Computed values

Calculations on diffusion of titanium-site nickel via titanium vacancies in C54 titanium disilicide (path: the lowest for long-range travel along one line) with RPBE (remark: not checked against measurements) yield a migration barrier of 3.65 eV, a migration volume (positive if pressure raises the barrier) of 11.0 Å³, a slope of the migration barrier with tensile biaxial strain in the (001) plane of -157 meV/% and a slope of the migration barrier with tensile strain under uniaxial stress along [100] of -37 meV/%.